Simulation summary

- Rb₃Mn₂Br₇ (#139): r²SCAN+U+rVV10 energy separation to the next valence band of the same spin 0.00 eV
- moganite (SiO₂): r2SCAN electron effective mass at 8° from the normal to the bc plane 0.50 m₀, electron mass 8° off the c-axis 0.51 m₀, m_e* along b 0.51 m₀ [lab value: SiO2 (amorphous): electron mass = 0.5 m_e (film, tunnelling effective mass, thermally grown thin oxide, Fowler-Nordheim tunnelling)]
- SrScRuO₆ (#149): r2SCAN intensity reflection coefficient at 450 nm 35 %, intensity reflection coefficient at 550 nm 34 %, intensity reflection coefficient at 633 nm 34 %, intensity reflection coefficient at 650 nm 34 %
- Pb₅Ge₃O₁₁ (#174): r2SCAN average Bader volume of Pb 25.0 Å³, average Bader volume of Ge 8.1 Å³, average Bader volume of O 15.5 Å³
- NiGe (#12): r2SCAN width of the photon-energy range with hyperbolic dispersion 0.00 eV, ⟨ε_2^inter⟩ (800–2500 nm) 32
- YOI (#129): r²SCAN+rVV10 shifted to the HSE06 gap energy at which direct absorption first reaches 1 per micrometre 5.19 eV, theoretical energy difference ΔE (absorption onset minus band gap) 0.76 eV, energy at which direct absorption first reaches 10 per micrometre 5.29 eV, absorption coefficient at 589 nm from direct transitions 0.00 per μm, theoretical maximum power conversion efficiency of a 0.5 μm thick solar cell from direct absorption 0.0 %
- PtCuAg (#107): r2SCAN imaginary part of the dielectric constant due to interband transitions at 3 eV 9.5, imaginary part of the dielectric constant due to interband transitions at 5 eV 5.4
- Sc₂RhPt₅ (#55): r2SCAN imaginary part of the dielectric constant due to interband transitions at 3 eV 30, imaginary part of the dielectric constant due to interband transitions at 5 eV 9.1
- Pd₄Au₇ (#2): r2SCAN Pd 4d projected DOS at the Fermi level (states/eV per Pd atom) 0.34, Au 5d projected DOS at the Fermi level (states/eV per Au atom) 0.082
- perovskite-type RbNbO₃ (#38): r2SCAN theoretical bandgap energy 2.81 eV
- Ba₃Ge₄Si₂ (#12): r2SCAN elastic constant C11 66.0 GPa, elastic constant C12 32.3 GPa, elastic constant C13 23.5 GPa, elastic constant C22 107 GPa, elastic constant C23 22.4 GPa, elastic constant C33 73.5 GPa
- ordered In₀.₈Ga₀.₂ (#2): r2SCAN shear elastic modulus 6.0 GPa, Young's modulus 17.3 GPa, Poisson's ratio 0.43, theoretical density 7.09 g/cm^3, K 40.0 GPa, elastic anisotropy (universal index) 2.8
- RuPt₅ (#123): r2SCAN first-neighbor distance r(Ru–Pt) 2.69 Å, NN Pt–Pt separation 2.75 Å
- Y3Ru2Ag (P4/mmm): r2SCAN Y 4d projected DOS at the Fermi level (states/eV per Y atom) 0.41, Ru 4d projected DOS at the Fermi level (states/eV per Ru atom) 0.40, Ag 4d projected DOS at the Fermi level (states/eV per Ag atom) 0.040
- MgCo₆SbAs₃ (#187): r2SCAN D(E_F) with spin-orbit interaction 0.39 per eV per atom
- Cu5Si2Se7 (C2): r2SCAN average Bader volume of Cu 14.8 Å³, average Bader volume of Si 9.8 Å³, average Bader volume of Se 27.8 Å³